According to r2SCAN meta-GGA, intermetallic Ag9Zn2In [P4/mmm] has an average Bader volume of Ag of 17.7 Å3, an average Bader volume of Zn of 13.9 Å3 and an average Bader volume of In of 18.1 Å3.
According to r2SCAN meta-GGA, KIn5S8 [C2/m] has an elastic shear modulus of 18.8 GPa, an elastic modulus (E) of 49.4 GPa, a Poisson's ratio of 0.31, a mass density of 4.30 g/cc, a bulk modulus of elasticity of 42.0 GPa and an A_U of 1.1.
According to r2SCAN meta-GGA, intermetallic Cu11Ga9 [P2/m] has a Cu 3d partial density of states at the Fermi level per eV per Cu atom of 0.073, a Ga 4s partial density of states at the Fermi level per eV per Ga atom of 0.062 and a Ga 4p partial density of states at the Fermi level per eV per Ga atom of 0.25.
According to HSE06 hybrid DFT, C16H18RuS2 [P-1] has a computed electronic band gap of 2.91 eV.